Calculated properties

Ca1 Mg1 Rb2 Sb2 in P4̄m2 by r2SCAN meta-GGA => average volume per atom 37.5 Å^3/atom
Co3 Pt8 in C2/m by DFT (PBEsol) => average distance from the Pt site to its 12 nearest neighbors 2.714 Å